Calculated properties

K₃NaO₂ [#72] (element: Na) was studied in PBEsol, harmonic, where its one-dimensional root mean square displacement of sodium atoms at 298 K (PBEsol) equals 0.164 Å.
NaTl₃Te₄ [#97] (element: Na) was studied in PBEsol, harmonic, where its one-dimensional root mean square displacement of sodium atoms at 298 K (PBEsol) equals 0.252 Å.